A surface O atom (bonded to 3 Al, and to Si of the adsorbate; 0.1 Å above the adsorbate-free surface's top heavy atom) beside the adsorbed product of the step SiMe3(NMe2) → SiMe3* + NMe2* on clean α-Al2O3(0001) (adsorbed at a surface density of 0.73 × 10¹⁴ per cm²) was studied in r2SCAN+rVV10 (remark: the product may have lower forms), where its O-Al bond length (min) equals 1.83 Å, its longest O–Al bond length equals 2.17 Å and its oxygen–silicon bond distance to the adsorbate equals 1.77 Å.